First-principles data

1. YNi5P3 [Cmcm, no. 63]: r²SCAN σ_abs/V for a small spherical nanoparticle in water at λ = 400–700 nm 18 μm²/μm³, σ_abs/V for a small spherical nanoparticle in water at λ = 700–1350 nm 5.7 μm²/μm³
2. LaP3O9·3H2O [P-6, no. 174]: r²SCAN H quadrupolar coupling magnitude 0.277 MHz, max. NQR freq. (H) 0.217 MHz, V_zz(P) -7.96 ×10²¹ V/m², quadrupole asymmetry parameter for phosphorus 0.81
3. La4MgIr [F-43m, no. 216]: r²SCAN (remark: metallic, and in good metals electrons carry most of the heat) B/G 2.58, longitudinal wave speed c_L 3.23 km/s, transverse wave speed c_T 1.63 km/s, average acoustic velocity 1.83 km/s, Debye characteristic temperature 173 K, amorphous limit of the lattice thermal conductivity 0.36 W/m-K
4. NiAs-type AlP [P63/mmc]: r²SCAN R at λ = 450 nm 49 %, R at λ = 550 nm 46 %, R at λ = 633 nm 43 %, R at λ = 650 nm 42 %
5. BaMgAgAl2 [Imm2, no. 44]: r²SCAN plasma frequency ω_p 4.28 eV, √⟨v_F²⟩ 6.16 ×10⁵ m/s, bulk resistivity × electron mean free path 18.7 ×10⁻¹⁶ Ω m², lowest Drude plasma frequency 4.03 eV, highest plasma frequency ω_p in any direction 4.54 eV, ρ_0λ along the best axis 18.3 ×10⁻¹⁶ Ω m²
6. RbKLi2Te2 [P4mm]: r2SCAN+rVV10 enthalpy of formation -1.25 eV per atom
7. alpha′-Ag3In [Pm-3m]: r²SCAN (remark: metallic, and in good metals electrons carry most of the heat) κ_e (Wiedemann–Franz, 300 K) 130 W/m-K, B/G 4.88, longitudinal wave speed c_L 3.43 km/s, transverse wave speed c_T 1.38 km/s, average acoustic velocity 1.56 km/s, Debye characteristic temperature 176 K, amorphous limit of the lattice thermal conductivity 0.49 W/m-K
8. NiPd6Sb [C2/m, no. 12]: r²SCAN n(Ni 3d) per atom summed over filled states 8.6, band center ε_3d − E_F of occupied Ni states -2.29 eV, n(Pd 4d) per atom summed over filled states 9.4, band center ε_4d − E_F of occupied Pd states -2.79 eV, n(Sb 5s) per atom summed over filled states 1.5, band center ε_5s − E_F of occupied Sb states -10.33 eV